DFT results

1. initially clean monoclinic HfO₂(-111) with 5.3 O per nm² each replaced by 2 Br, 1.31 nm² cell: r2SCAN+rVV10 (remark: a rebuilt layer, which a real surface needn't reach) surface-modification-induced change in vacuum level relative to the electrostatic potential at the slab center 1.56 eV
2. (0001) surface of α-Al₂O₃ with 15.3 HF per nm² adsorbed on the clean surface, 1.37 nm² cell: RPBE//r2SCAN+rVV10 (remark: a rebuilt layer, which a real surface needn't reach) surface-modification-induced change in vacuum level relative to the electrostatic potential at the slab center 1.18 eV
3. AlN(10-10), with one NH2 on each top Al and one H on each top N, after replacing 2.2 NH2 per nm² by F, 0.93 nm² cell: r2SCAN+rVV10 surface-modification-induced change in vacuum level relative to the electrostatic potential at the slab center 0.60 eV
4. Si(111) bearing one H per top Si atom, following adsorption of 1.7 HCl per nm², 1.15 nm² cell: RPBE//r2SCAN+rVV10 (remark: a rebuilt layer, which a real surface needn't reach; r2SCAN+rVV10 missed its lab check on level shifts) surface-modification-induced change in vacuum level relative to the electrostatic potential at the slab center 0.45 eV
5. siloxane-bridged α-quartz SiO₂(0001) with 4.9 HF/nm² adsorbed on the bare surface, 1.44 nm² cell: RPBE//r2SCAN+rVV10 (remark: a rebuilt layer, which a real surface needn't reach) surface-modification-induced change in vacuum level relative to the electrostatic potential at the slab center -0.03 eV